Calculated properties

## clean Si(100)-p(2×2) with buckled dimers, band of the antisymmetric C-H stretch of CH3 bonded to C (mixed with the antisymmetric C-H stretch of CH3 bonded to N; 8 modes per cell) at the reacting site after the step Hf(NEtMe)4 → Hf(NEtMe)3* + NEtMe*, cell area 1.2 nm²
PBEsol results
remark: not checked against measurements; the product may have lower forms; rough, from few k-points
total in-plane IR intensity per cell (both components added): 200 km/mol

## the reaction Zr(N(CH3)2)3* → Zr(N(CH3)2)2* + N(CH3)2* on Si-terminated ZrSi2(021) (axes c < a < b)
optB88-vdW//rev-vdW-DF2 results
remark: this method puts whole depositions too far uphill
Δ_rE for separately adsorbed species: -0.67 eV

## AlN:La (8.33 cat%), layered hexagonal structure with the layers fixed flat, film constrained in plane to the (0001) net of the wurtzite phase, equibiaxial strain -3%, alloy modeled by one Al44La4N48 SQS
r2SCAN+rVV10 results
remark: not checked against measurements
energy relative to the wz film: 580.9 meV per formula unit

## bare W(110), C atom (in C5H5Ru; bonded to H, 2 C and Ru; one of 5 alike) of the adsorbed product of the step RuCp2 → Ru(C5H5)* + C5H5*, coverage 0.88 per nm²
RPBE ΔSCF on r2SCAN+rVV10 geometries results
remark: not checked against measurements; the product may have lower forms
ΔBE(C 1s) vs. C bonded to H, 2 C and Ru in RuCp2(g) after adding Φ of the adsorbate-free surface: -1.01 eV

## gas-phase dissociative ionization e⁻ + ZrCl3(NEtMe) → ZrCl2(NEtMe)⁺ (rearranged) + Cl + 2 e⁻
r2SCAN-D4//ωB97X-D3(BJ) results
remark: not checked against measurements
thermodynamic energy threshold E_thr at 0 K: 11.58 eV

## the gas-phase dissociative electron attachment e⁻ + CoClBr → CoCl⁻ + Br
PBE0-D3(BJ)//ωB97X-D3(BJ) results
remark: not checked against measurements
thermodynamic energy threshold E_thr at 0 K: 2.24 eV

## monoclinic gallium sesquioxide, nitrogen at an interstitial site, net magnetization 1 μB (q = 0), 0 μB (q = -1), metastable geometry for q = 0
HSE06 results
remark: the carrier changes its orbital on the way; the host also self-traps holes; from an extrapolated curve; such barriers missed their lab check, and real ones can be far lower
classical activation energy for hole capture at charge -1, from the CC diagram: 0.27 eV

## wurtzite GaN (space group P63mc), interstitial Ru, net spin 1 μB at charge +1 and 0 μB at charge 0, in a metastable form at charge 0
DD-r2SCAN + one-dimensional multiphonon theory with HSE06 coupling results
remark: one charge is never the lowest (negative U); the carrier changes its orbital on the way; from an extrapolated curve; other routes probably dominate; such values missed their lab check badly, and real capture can be far faster
direct non-radiative multiphonon capture cross-section for electrons at 300 K, defect initially in charge state +1: 4.5e-18 cm²

## fcc Rh (bottom) / fcc Ir (top) interface on (001) planes, lowest layer listed first, strain within 0.6%, close-packed rows parallel
LAK + Landauer transport results
remark: the same calculation in r2SCAN missed its lab check; an idealized interface
areal resistance: 0.0839 fΩ m²
electron reflection coefficient R (mean), bottom Rh side incidence: 22.1 %
average probability that an electron coming from the upper Ir is reflected: 8.77 %
area-normalised Landauer conductance, G/A: 1.842 ×10¹⁵ S/m²

## gaseous AlHF, name: fluorohydridoaluminium
ωB97M-V without VV10//ωB97X-D3(BJ) results
remark: not checked against measurements
rotationally averaged electronic polarisability in the static limit: 5.53 Å3

## carbon (space group Fd-3m), vacancy, μ_tot(q = +2) = 0 μB, μ_tot(q = +1) = 1 μB
HSE06 results
mass-weighted atomic displacement between the relaxed +2 and +1 charge states: 0.33 amu^½ Å
largest atomic displacement between the +2 and +1 charge states: 0.03 Å

## wurtzite BeO (space group P63mc), vacancy of O next to a vacancy of O, charge 0
r²SCAN results
remark: such values missed their lab check, which had only other elements
initial-state shift in Be 1s core-electron binding energy (ΔCEBE) from its perfect-crystal value, for a single atom 0.9 Å from the defect center: 0.27 eV
initial-state shift in Be 1s core-electron binding energy (ΔCEBE) from its perfect-crystal value, for a single atom 1.7 Å from the defect center: 0.20 eV
mean initial-state Be 1s binding energy shift of 2 atoms at 2.1 Å from the defect centre, relative to the pristine crystal: 0.23 eV
mean initial-state Be 1s binding energy shift of 2 atoms at 2.6 Å from the defect centre, relative to the pristine crystal: 0.24 eV
initial-state shift in Be 1s core-electron binding energy (ΔCEBE) from its perfect-crystal value, for a single atom 2.8 Å from the defect center: 0.23 eV

## polar orthorhombic hafnium(IV) oxide (space group Pca21), pair made of a silicon substitutional on hafnium and hydrogen at an interstitial site, charge +1, C1 symmetry, local vibrational mode: the highest of 2, mainly a stretch of O-H
r²SCAN results
remark: rough, as the stretch pulls hard on its neighbours
harmonic wavenumber: 3446 cm⁻¹
harmonic vibrational frequency of the deuterated defect (H → D): 2506 cm⁻¹
harmonic LVM frequency with one ¹⁶O located 0.98 Å from the defect H replaced by ¹⁸O: 3436 cm⁻¹

## Cu at the symmetric (11-21)[1-100] tilt GB in Ru (hcp), substitutional at Ru site, 2.39 solute atoms/nm²
LAK + Landauer transport results
remark: the same calculation in r2SCAN missed its lab check on pure metals' clean boundaries; may not be converged
segregation-induced change in GB specific resistance: 0.088 fΩ m²
areal resistance: 0.486 fΩ m²
mean probability of electron backscattering at the interface: 43.3 %
area-normalised Landauer conductance, G/A: 0.8911 ×10¹⁵ S/m²

## tetragonal P42/nmc ZrO2, at zero stress
r2SCAN+rVV10 results
calculated density: 6.094 g/cm3
effective polar-mode frequency: 210 cm⁻¹

## bond scission of adsorbed CCHCHCCCHO that gives CCHCHCCCO* and H* on molybdenum (111)
harmonic transition-state theory on r2SCAN+rVV10//rev-vdW-DF2 results
remark: the same calculation in rev-vdW-DF2 missed its lab check on barriers
decadic logarithm of the forward rate coefficient in s⁻¹ at 200 °C: 8.0
decadic logarithm of the forward rate coefficient in s⁻¹ at 300 °C: 8.9
decadic logarithm of the forward rate coefficient in s⁻¹ at 400 °C: 9.6
log10 of the reverse reaction rate per site in s⁻¹ at unit coverages and 300 °C: 4.5

## AgMo6Se8 (space group R-3), r2SCAN structure
PBEsol results
average Fermi velocity: 1.66 ×10⁵ m/s

## initially bare Ge(100), with buckled dimers (p(2×2)), after adsorbing 6.3 HBr per nm², reaction HBr(g) → HBr(surface, split or whole), 1.28 nm² cell
rev-vdW-DF2//r2SCAN+rVV10 results
remark: r2SCAN+rVV10 missed its lab check on metals; a rebuilt layer, which a real surface needn't reach
average ΔE of reaction over the coverage range from zero to the present coverage: -1.15 eV
mean energy of reaction for raising the coverage from 4.7 per nm² to this value: -0.48 eV

## the gas-phase reaction Hf(CH3O)(MeCp)2(CH3) + HOSiH2OSiH2OH → Hf(OSiH2OSiH2OH)(CH3O)(MeCp)2 + CH4, second reactant: a molecular model of a pair of neighbouring silanols; surface modeled: silica
transition-state theory with Eckart tunneling on r2SCAN-D4//ωB97X-D3(BJ) results
remark: not checked against measurements; a proton relay through the neighboring OH wasn't searched, and can be far lower
log10 of the bimolecular rate constant in cm³/(molecule·s) at 100 °C (high-pressure limit): -18.7
log10 of the bimolecular rate constant in cm³/(molecule·s) at 200 °C (high-pressure limit): -18.6
log10 of the bimolecular rate constant in cm³/(molecule·s) at 300 °C (high-pressure limit): -18.6
log10 of the bimolecular rate constant in cm³/(molecule·s) at 400 °C (high-pressure limit): -18.5

## amorphous In-Zn oxide (In:Zn = 2:1), O vacancy holding one H (charge 0; as H on metal; the missing O was bonded to 4 In; nearest metals In at 2.0 Å, In at 2.2 Å, In at 2.2 Å, In at 2.7 Å and Zn at 3.6 Å)
HSE06 on r2SCAN geometries results
remark: not checked against measurements; a learned potential made the glass; it may ionize in a larger cell; this form is never the stable one in HSE06
second-moment width √M_2 of the full In, Ga and H ESR hyperfine envelope: 265.5 mT
RMS field spread σ_B of the whole In, Ga and H EPR hyperfine pattern about its center of gravity (largest single-nucleus contribution excluded): 132.9 mT
spin-density participation ratio normalised to a cell of about 170 atoms: 0.056

## Cu (bulk) (space group Fm-3m), etch reaction Cu(s) + 2 Hacac(g) → Cu(acac)2(g) + H2(g)
rev-vdW-DF2//r2SCAN+rVV10 results
remark: only r2SCAN+rVV10 has a lab check's verdict
overall reaction energy, normalized per atom removed: 1.27 eV

## gaseous SiN, name: silicon mononitride
ωB97M-V//ωB97X-D3(BJ) results
ΔE_relax (cation, neutral geometry → cation geometry): -0.39 eV
ΔE for anion relaxation from the neutral equilibrium structure: -0.01 eV

## NH2/NH-terminated a-Si3N4 (4.3 and 4.3 groups/nm², respectively) following N–H* + WF6(g) → N–WF5* + HF(g), H2 adsorbed, 1.16 nm² surface unit cell, gas-phase pressure of 10 Pa
transition-state theory on HSE06-D3(BJ)//r2SCAN+rVV10 results
remark: not checked against measurements; one patch of a glass that a learned potential made; the precursor's own reaction is doubtful; the slab has a lower form
log10(θ) at adsorption-desorption equilibrium for the intact molecule, 250 °C, reactions ignored: -7.6

## Si0.5Ge0.5(100) (2×1) reconstruction with one H on each atom of the dimers, etch step (*Ge)2(*SiH)GeH + HF(g) → (*Ge)(*SiH)GeHF + *GeH (HF breaking the Ge-Ge back bond), 1.22 nm² surface cell
r2SCAN+rVV10 results
remark: one random arrangement of the alloy
change in zero-point energy from the adsorbed state to the transition state: -0.09 eV
ZPE(TS) − ZPE(separated reactants): -0.05 eV
zero-point correction to the adsorption energy before reaction: 0.04 eV
zero-point contribution to the reaction energy, referenced to the separated reactants and taken to the product: 0.01 eV

## CH2CHCHCH2* → CH2CHCHCH* + H* on the Al-terminated θ-CuAl2(001) surface
optB88-vdW//rev-vdW-DF2 results
remark: not checked against measurements
Δ_rE for separately adsorbed species: 0.46 eV

## α-tin(II) oxide (space group P4/nmm), cobalt substitutional on tin
HSE06 results
remark: this method missed its lab check
only thermodynamically stable charge state: 0.00 e

## parallel bilayer of ZrS2 on H-MoTe2 in AbA CaB stacking, stacking listed bottom to top, anions in uppercase, layers strained to a common in-plane lattice constant
r2SCAN+rVV10 results
remark: not checked against measurements; rough, as the gap is nearly or fully closed
VBM at K relative to the vacuum level above: -5.418 eV
fraction of the VBM probability density in layer 1 from the bottom: 100 %
fraction of the VBM probability density in layer 2 from the bottom: 0.00 %
CB edge position (M point) vs. top vacuum level: -5.414 eV
CBM weight on layer 1 from the bottom: 0.00 %
CBM weight on layer 2 from the bottom: 100 %

## aqueous conversion of [SiO(C2H2O3)(OH)2]²⁻ (tetrahedral, singlet, ligand bound by 1 alcohol O) to [Si(C2H2O3)(OH)4]²⁻ (trigonal bipyramidal, singlet, ligand bound by 1 alcohol O), balanced by liquid water; ligand, in any protonation state: glycolate
PBE0-D3(BJ)/SMD//B3LYP-D4 with no outer waters results
remark: not checked against measurements
standard Gibbs energy change (ΔG°, 25 °C): 14.6 kJ/mol

## one Pb atom on a perfect, vacancy-free 1T-ZrS2 ML sheet (freestanding)
rev-vdW-DF2 on r2SCAN+rVV10 geometries results
remark: the same calculation in r2SCAN+rVV10 missed its lab check; may not be converged
binding energy at the most stable site, relative to the free atom (positive = bound): 2.59 eV
relative energy of the permeation transition state (reference: isolated atom): 1.73 eV

## amorphous SiO2 with a surface OH density of 4.1 nm⁻², band of the rock of CH3 bonded to Si (the highest in wavenumber of 3 such; 2 modes per cell) at the reacting site after the step O-H* + SiMe3(NMe2) → O-SiMe2(NMe2)* + CH4, cell area 1.5 nm²
PBEsol results
remark: not checked against measurements; one small patch, and a learned potential made the glass; the product may have lower forms; rough, from few k-points
total in-plane IR intensity per cell (both components added): 230 km/mol

## B1 magnesium monoxide, gold substitutional on magnesium, 1E20 defects/cc, defect charge -1, free-carrier scattering off
r2SCAN + T-matrix and Boltzmann transport results
remark: this method missed its lab check on dopants that give free carriers; the defect's scattering is probably a little low; may not be converged in the phonon mesh
reduction in lattice thermal conductivity at 300 K: 32 %
extra thermal resistivity at T = 300 K: 8.9 m K/kW

## transition state of the gas-phase ligand exchange Ir(EtCp)(chd) + Al(CH3)3 → Ir(CH3)(chd) + Al(EtCp)(CH3)2, singlet path, step 2 of 2; chd: 1,3-cyclohexadiene
ωB97X-D3(BJ) results
magnitude of the imaginary vibrational frequency: 87 cm⁻¹
r(Ir–Al) for the extra bond linking the two reactants: 2.47 Å
Mayer bond index of the additional Ir–Al bond joining the two reactants: 0.31
r(Ir–C) for the extra bond linking the two reactants: 2.20 Å
Mayer bond index of the additional Ir–C bond joining the two reactants: 0.50
Hirshfeld charge of the first reactant fragment: 0.03 e